First-principles data

r²SCAN gives ScTiTaOs4Al (201) [P4/mmm] an E_surf of 3.16 J m⁻².

r²SCAN gives K3Cu3Mo2S7 (100) [P21] an E_surf of 0.05 J m⁻².